First-principles data

sinoite (Si<sub>2</sub>N<sub>2</sub>O), F<sub>O</sub>, lowest-energy structure taken separately for each charge by r2SCAN (remark: not checked against measurements) -> E(-/+) - E<sub>VBM</sub> 3.18 eV, pressure derivative of the (+1/-1) level position above the valence-band maximum -4 meV/GPa, d(E<sub>C</sub> − E<sub>T</sub>)/dp, +1/-1 level 71 meV/GPa
free-standing hexagonal BN monolayer with one B atom replaced by P by r2SCAN+rVV10 with spin–orbit coupling (remark: such values missed their lab check) -> E(0/+) - E<sub>VBM</sub> 0.09 eV, Fermi-level position of the +1/0 charge-state transition, with the vacuum level as zero -5.95 eV
Co atom inserted into amorphous Si<sub>2</sub>N<sub>2</sub>O, lowest-energy site per supercell, averaged over supercells by PBEsol on r2SCAN geometries (remark: not checked against measurements; a learned potential made the glass; the guest binds to a flaw of the glass in some cells) -> E(+/2+) - E<sub>VBM</sub> 0.06 eV
cubic GaP, Vac<sub>P</sub>, lowest-energy structure taken separately for each charge by r2SCAN (remark: not checked against measurements) -> E(-/+) - E<sub>VBM</sub> 0.87 eV, pressure derivative of the (+1/-1) level position above the valence-band maximum -43 meV/GPa, d(E<sub>C</sub> − E<sub>T</sub>)/dp, +1/-1 level 24 meV/GPa
beta-Si<sub>3</sub>N<sub>4</sub>, Ge<sub>N</sub>, N site type: 3 × Si at mean 1.74 Å, spin polarization 1 μB at q = 0 and 0 μB at q = -1, metastable minimum used for q = 0 by DD-r2SCAN (remark: one charge is never the lowest (negative U); it has rearranged away from the named sites) -> E(-/0) - E<sub>VBM</sub> 3.14 eV, E<sub>CBM</sub> - E(-/0) 3.81 eV
vacancy of Sn beside a vacancy of S in free-standing monolayer 1T-SnS2 by HSE06 (remark: such values missed their lab check) -> E(0/2+) - E<sub>VBM</sub> 1.10 eV, E<sub>CBM</sub> - E(0/2+) 1.42 eV, Fermi-level position of the +2/0 charge-state transition, with the vacuum level as zero -6.34 eV
Ge-I, As<sub>i</sub> by DD-RSH-CAM (remark: an unsure finite-size correction; a lower state may be missing; spin-orbit coupling matters here, and is left out; this method missed its lab check) -> E(-/+) - E<sub>VBM</sub> 0.36 eV, E<sub>CBM</sub> - E(-/+) 0.36 eV
2H-AlN, Co<sub>Al</sub> by HSE06 (remark: less sure for a partly filled d or f shell; the host's gap may be too narrow; this method missed its lab check) -> E(0/+) - E<sub>VBM</sub> 0.58 eV, E<sub>CBM</sub> - E(0/+) 5.02 eV, E(-/0) - E<sub>VBM</sub> 2.09 eV, E<sub>CBM</sub> - E(-/0) 3.51 eV
alpha-Ga<sub>2</sub>O<sub>3</sub>, As<sub>O</sub> by DD-RSH-CAM (remark: the host's gap may be too wide; this method missed its lab check) -> E(4+/5+) - E<sub>VBM</sub> 3.17 eV, E<sub>CBM</sub> - E(4+/5+) 2.73 eV, E(3+/4+) - E<sub>VBM</sub> 3.49 eV, E<sub>CBM</sub> - E(3+/4+) 2.41 eV, E(+/3+) - E<sub>VBM</sub> 3.84 eV, E<sub>CBM</sub> - E(+/3+) 2.07 eV
ordered Ga<sub>0.125</sub>Al<sub>0.875</sub>N (Cm), As<sub>Al</sub>, alloy with ordered site occupancy, 2a crystallographic site with 4 adjacent nitrogen atoms, 1.90 Å away on average by DD-RSH-CAM -> E(0/2+) - E<sub>VBM</sub> 3.79 eV, E<sub>CBM</sub> - E(0/2+) 2.20 eV, E(2-/0) - E<sub>VBM</sub> 5.09 eV, E<sub>CBM</sub> - E(2-/0) 0.90 eV
ordered Hf<sub>0.5</sub>Zr<sub>0.5</sub>O<sub>2</sub> (P2<sub>1</sub>), La<sub>Hf</sub>, chemically ordered alloy by r2SCAN with HSE06 band edges (remark: less sure for a partly filled d or f shell; the host's gap may be too narrow; this method missed its lab check) -> E(-/+) - E<sub>VBM</sub> 0.87 eV, E<sub>CBM</sub> - E(-/+) 4.84 eV
Si-I, C<sub>i</sub> by r2SCAN with HSE06 band edges (remark: a charge may not be stable; a lower state may be missing) -> E(-/0) - E<sub>VBM</sub> 1.05 eV, E<sub>CBM</sub> - E(-/0) 0.09 eV; vs experiment: Si (Fd-3m): defect level above the valence band 1 eV (for C, acceptor (0/-), interstitial), defect level below the conduction band 0.1 eV (for C, acceptor, interstitial carbon (split-interstitial))